Calculated properties

According to PBEsol+SOC, Fe2Ni3Au (P4/mmm) has a magnetic moment of 1.17 Bohr magnetons per atom.
According to r2SCAN+rVV10, LiFeF$_4$ (lithium iron fluoride) (Cmmm, no. 65) (+0.8% uniaxial deformation along [100]) has a magnetic moment of 0.00 Bohr magnetons per atom.
At the MGGAC level, Fe$_2$NiB$_2$ (iron nickel boride) (P2/m, no. 10) shows a magnetic moment of 1.08 Bohr magnetons per atom.
At the PBEsol level, CeCo2P2 (I4/mmm, #139) shows a magnetic moment of 0.24 Bohr magnetons per atom.